Benchmark for Hf2Se (P63/mmc)

### Lattice constant c
| source | value | notes |
|---|---|---|
| r2SCAN | 12.2 Å | calculated |
| measured | 12.32 Å | anti-2Ha-NbS2 type |

### Lattice constant a
| source | value | notes |
|---|---|---|
| r2SCAN | 3.444 Å | calculated |
| measured | 3.44 Å | anti-2Ha-NbS2 type |